Computed values

formula	symmetry	functional	remark	energy of mixing from ZnTiO3 and HgTiO3 in the R-3 structure [meV/atom]
ZnHgTi2O6	R3	MACE-MPA-0 (machine-learned potential)	doubtful: the cell and its end members may not have kept one structure	16.33